Simulation summary

compound	space group	case	method	result	measured
iron monosilicide(10-10) slab	P6<sub>3</sub>/mmc	4.8 Å thick film	GGA-PBE	work function φ 4.5 eV	-
w-boron nitride	-	-	GW (G0W0 from PBE)	theoretical bandgap 6.8 eV	BN (h-BN, P63/mmc): band gap = 6.1 eV